DFT results

InGaZnO4 in a low-density amorphous state at 5.24 g/cm³, O atom (bonded to 1 Ga and 2 Zn; 2.95 Å from the defect) at an O vacancy (charge +2; the missing O was bonded to 1 In, 1 Ga and 1 Zn; nearest metals Zn at 2.2 Å, Ga at 3.0 Å, Zn at 3.4 Å, In at 3.4 Å and Zn at 3.4 Å) | HSE06 on r2SCAN geometries (remark: such values missed their lab check; a learned potential made the glass; the structure isn't a minimum in HSE06; includes a lasting rearrangement of the glass) | quadrupole coupling C_Q of ¹⁷O 5.50 MHz